Compound	Space group	System	Method	Remark	Result
β-Si3N4	P63/m	In on Si's site, charge -3, In relaxed off the site, like an interstitial beside a vacancy, no free-carrier scattering, 1e20 defects/cm³	r²SCAN + T-matrix and Boltzmann transport	this method missed its lab check on dopants that give free carriers; the defect's scattering is probably a little low; this method makes the pure crystal's conductivity far too high	lattice thermal conductivity at 300 K (perpendicular to c) 49.2 W/(m K); lattice thermal conductivity at 300 K (along c) 79.9 W/(m K)
zincblende SiC	-	$\mathrm{Ni_{Si}}$, defects of charge +2, ignoring scattering from mobile carriers	PBEsol (partly with r²SCAN force constants) + T-matrix and Boltzmann transport	the same calculation in r2SCAN missed its lab check on dopants that give free carriers; the defect's scattering is probably a little low; may not be converged in the phonon mesh; from a small supercell, whose images affect the defect strongly	lattice thermal conductivity at 300 K (1e17 defects/cm³) 481 W/(m K); lattice thermal conductivity at 300 K (1e18 defects/cm³) 469 W/(m K); lattice thermal conductivity at 300 K (1e19 defects/cm³) 396 W/(m K); lattice thermal conductivity at 300 K (1e20 defects/cm³) 227 W/(m K); lattice thermal conductivity at 300 K (1e21 defects/cm³) 96.0 W/(m K)
diamond-cubic Ge	Fd$\bar{3}$m	$\mathrm{Sb_{Ge}}$, 1×10²⁰ cm⁻³ of defects in the +1 charge state, neglecting phonon-carrier scattering	HSE06 (partly with r²SCAN force constants) + T-matrix and Boltzmann transport	the same calculation in r2SCAN missed its lab check on dopants that give free carriers	lattice thermal conductivity at 300 K (free paths limited by boundaries to 20 nm) 7.84 W/(m K); lattice thermal conductivity at 300 K (free paths limited by boundaries to 100 nm) 16.8 W/(m K); lattice thermal conductivity at 300 K (free paths limited by boundaries to 1000 nm) 30.8 W/(m K)
α-Al$_2$O$_3$	R$\bar{3}$c	$\mathrm{P_{Al}}$, charge state -2, off-center P, phonon-carrier scattering neglected, directionally averaged	HSE06 (partly with r²SCAN force constants) + T-matrix and Boltzmann transport	the same calculation in r2SCAN missed its lab check on dopants that give free carriers; the defect's scattering is probably a little low	lattice thermal conductivity at 300 K (1e17 defects/cm³) 37.3 W/(m K); lattice thermal conductivity at 300 K (1e18 defects/cm³) 37.1 W/(m K); lattice thermal conductivity at 300 K (1e19 defects/cm³) 35.0 W/(m K); lattice thermal conductivity at 300 K (1e20 defects/cm³) 25.1 W/(m K); lattice thermal conductivity at 300 K (1e21 defects/cm³) 11.4 W/(m K)
wurtzite AlN	P6$_3$mc	directionally averaged	r²SCAN + Boltzmann transport (3- and 4-phonon and isotope scattering)	only informally compared with measurements	lattice thermal conductivity at 300 K (free paths limited by boundaries to 20 nm) 36.8 W/(m K); lattice thermal conductivity at 300 K (free paths limited by boundaries to 100 nm) 103 W/(m K); lattice thermal conductivity at 300 K (free paths limited by boundaries to 1000 nm) 227 W/(m K)
wurtzite GaN	P63mc	As on Ga's site, charge +2, no free-carrier scattering, 1e20 defects/cm³, averaged over directions	r²SCAN + T-matrix and Boltzmann transport	this method missed its lab check on dopants that give free carriers; the defect's scattering is probably a little low	lattice thermal conductivity at 300 K (with only the defect's force-constant change) 175 W/(m K)
C	Fd-3m	interstitial Fe, charge -1, 1 unpaired electron, no free-carrier scattering, 1e20 defects/cm³	PBEsol (partly with r²SCAN force constants) + T-matrix and Boltzmann transport	the same calculation in r2SCAN missed its lab check on dopants that give free carriers; leaves out scattering by the defect's spin or reorientation; rough, as its spin state depends on the k-points; sensitive to a small gap between the defect's levels	lattice thermal conductivity at 300 K (free paths limited by boundaries to 20 nm) 52.9 W/(m K); lattice thermal conductivity at 300 K (free paths limited by boundaries to 100 nm) 109 W/(m K); lattice thermal conductivity at 300 K (free paths limited by boundaries to 1000 nm) 159 W/(m K)
zincblende GaAs	F$\bar{4}$3m	$\mathrm{Sb_{As}}$, with 1 × 10²⁰ cm⁻³ of charge-neutral defects	PBEsol (partly with r²SCAN force constants) + T-matrix and Boltzmann transport	the same calculation in r2SCAN missed its lab check	lattice thermal conductivity at 300 K (with only the defect's mass change) 31.7 W/(m K); lattice thermal conductivity at 300 K (with only the defect's force-constant change) 33.8 W/(m K)
cubic In$_2$O$_3$	-	$\mathrm{P_{In}}$, In site with C2 symmetry, charge state +2, free-carrier scattering neglected, defect concentration 1 × 10²⁰ cm⁻³	PBEsol (partly with r²SCAN force constants) + T-matrix and Boltzmann transport	the same calculation in r2SCAN missed its lab check on dopants that give free carriers	lattice thermal conductivity at 300 K (with only the defect's mass change) 12.3 W/(m K)
diamond cubic Si	Fd-3m	interstitial As, charge +1, no free-carrier scattering, 1e20 defects/cm³	HSE06 (partly with r²SCAN force constants) + T-matrix and Boltzmann transport	the same calculation in r2SCAN missed its lab check on dopants that give free carriers; from a small supercell, whose images affect the defect strongly	lattice thermal conductivity at 300 K (free paths limited by boundaries to 20 nm) 11.8 W/(m K); lattice thermal conductivity at 300 K (free paths limited by boundaries to 100 nm) 20.0 W/(m K); lattice thermal conductivity at 300 K (free paths limited by boundaries to 1000 nm) 29.1 W/(m K)
ZnInGaO$_4$	R3m	$\mathrm{Ti_{Ga}}$, ordered host, defect charge +1, defect density 1E20/cm³, carrier scattering of phonons omitted, direction-averaged	PBEsol (partly with r²SCAN force constants) + T-matrix and Boltzmann transport	the same calculation in r2SCAN missed its lab check on dopants that give free carriers; the real, disordered material conducts heat much less well	lattice thermal conductivity at 300 K (with only the defect's mass change) 23.0 W/(m K)
beta-Ga$_2$O$_3$	-	$\mathrm{Zr_{Ga}}$, Ga_oct site, q = +1, 1×10²⁰ defects cm⁻³, without phonon-electron scattering, cell with b < c < a	r²SCAN + T-matrix and Boltzmann transport	this method missed its lab check on dopants that give free carriers; the defect's scattering is probably a little low	lattice thermal conductivity at 300 K (along a) 12.5 W/(m K); lattice thermal conductivity at 300 K (along b) 20.0 W/(m K); lattice thermal conductivity at 300 K (perpendicular to a and b) 15.8 W/(m K)
cubic BAs	F$\bar{4}$3m	$\mathrm{H_{i}}$, zero net charge, N↑ − N↓ = 1	HSE06 (partly with r²SCAN force constants) + T-matrix and Boltzmann transport	the same calculation in r2SCAN missed its lab check; leaves out scattering by the defect's spin or reorientation; from a small supercell, whose images affect the defect strongly; rough, as an atom is too loosely held to be harmonic	lattice thermal conductivity at 300 K (1e17 defects/cm³) 1600 W/(m K); lattice thermal conductivity at 300 K (1e18 defects/cm³) 1400 W/(m K); lattice thermal conductivity at 300 K (1e19 defects/cm³) 709 W/(m K); lattice thermal conductivity at 300 K (1e20 defects/cm³) 201 W/(m K); lattice thermal conductivity at 300 K (1e21 defects/cm³) 66.6 W/(m K)
rocksalt MgO	-	$\mathrm{Sc_{Mg}}$, 1×10²⁰ cm⁻³ of defects in the +1 charge state, neglecting phonon-carrier scattering	PBEsol (partly with r²SCAN force constants) + T-matrix and Boltzmann transport	the same calculation in r2SCAN missed its lab check on dopants that give free carriers; the defect's scattering is probably a little low	lattice thermal conductivity at 300 K (free paths limited by boundaries to 20 nm) 18.2 W/(m K); lattice thermal conductivity at 300 K (free paths limited by boundaries to 100 nm) 29.6 W/(m K); lattice thermal conductivity at 300 K (free paths limited by boundaries to 1000 nm) 40.0 W/(m K)
ZB InAs	-	$\mathrm{Ti_{In}}$, 1×10²⁰ cm⁻³ of defects in the +1 charge state, neglecting phonon-carrier scattering	r²SCAN + T-matrix and Boltzmann transport	this method missed its lab check on dopants that give free carriers; the host's gap nearly or wholly closes in this functional	lattice thermal conductivity at 300 K (with only the defect's mass change) 20.5 W/(m K)